DFT results

With DFT-PBEsol, we obtain for Sc2HfAg (P4/mmm, no. 123) an energy of formation of -0.14 eV/atom.

Calculations on ZrWS4 (P-6m2, no. 187) with DFT (LDA) (remark: doubtful: it includes the strain energy of another functional's geometry) yield an energy of formation of -1.19 eV/atom.

With MACE-MPA-0 (machine-learned potential), we obtain for HfGeO4 (C2221) an energy of formation of -2.61 eV/atom.

With PET-OMat-S+D3(BJ) (machine-learned potential), we obtain for N4I3BrCl4 (P-1, no. 2) an energy of formation of -0.39 eV/atom.

Calculations on KLaGeF6 (P3) with DFT-PBEsol yield an energy of formation of -3.16 eV/atom.

With DFT-PBEsol, we obtain for Zr2ZnN (R-3m, no. 166) an energy of formation of -1.07 eV/atom.

Calculations on Ti2VMoC4 (P2/m) with DFT (r2SCAN) yield an energy of formation of -0.70 eV/atom.

With DFT (r2SCAN), we obtain for BaCdCu2O4 (Cmmm) an energy of formation of -1.25 eV/atom.

With PET-OMat-S (machine-learned potential), we obtain for MgZn2SSe2 (P3m1, no. 156) an energy of formation of -0.71 eV/atom.

Calculations on Pt3Pd3Ag3InGa2 (Cmm2, no. 35) with BEEF-vdW yield an energy of formation of -0.34 eV/atom.

Calculations on TiTaMoAl (F-43m, no. 216) with DFT (LDA) yield an energy of formation of -0.21 eV/atom.

With rev-vdW-DF2, we obtain for HfZr2 (P-6m2, no. 187) an energy of formation of 0.04 eV/atom.